Calculated properties

DFT-r2SCAN predicts that YGe on Si(001) has an interface energy of 0.305 J/m².
DFT-r2SCAN gives TiSi on InGaAs2(110) an interface energy of 0.671 J/m².
DFT-r2SCAN gives Ga on GaSb(001) an interface energy of 0.523 J/m².
DFT-r2SCAN gives PtGe on GaP(001) an interface energy of 0.867 J/m².
DFT-r2SCAN gives NbSi2 on InAlP2(001) an interface energy of 1.28 J/m².
DFT-r2SCAN predicts that TiAl on InGaP2(001) has an interface energy of 0.0789 J/m².
DFT-r2SCAN gives Au on AlAs(001) an interface energy of 0.390 J/m².
DFT-r2SCAN predicts that Co2Si on Ge(110) has an interface energy of 1.45 J/m².
DFT-r2SCAN predicts that Gd5Si3 on Si(111) has an interface energy of 0.133 J/m².
DFT-r2SCAN predicts that Ho on GaAs(110) has an interface energy of -3.63 J/m².
DFT-r2SCAN predicts that YSb on AlGaSb2(110) has an interface energy of 0.622 J/m².
DFT-r2SCAN gives Cr3Si on InAlAs2(001) an interface energy of 1.98 J/m².
DFT-r2SCAN predicts that NbSi2 on Ga2AsP(110) has an interface energy of 1.27 J/m².
DFT-r2SCAN gives YAs on ZnTe(001) an interface energy of 0.259 J/m².
DFT-r2SCAN gives Er3Si5 on Si(111), with interfacial Au an interface energy of 0.271 J/m².
DFT-r2SCAN gives Hf on InGaAs2(110) an interface energy of -0.851 J/m².